Computed values

## the gas-phase dissociative electron attachment e⁻ + Ni(MeCp)(allyl) → Ni(MeCp) + allyl⁻
B2GP-PLYP-D3(BJ)//ωB97X-D3(BJ) results
remark: not checked against measurements
E$_{th}$ (thermochemical, 0 K): 3.00 eV

## gas-phase dissociative electron attachment e⁻ + V(OMe)2 → V(OMe) + OCH3⁻
CCSD(T)//ωB97X-D3(BJ) results
remark: not checked against measurements
E$_{th}$ (thermochemical, 0 K): 3.56 eV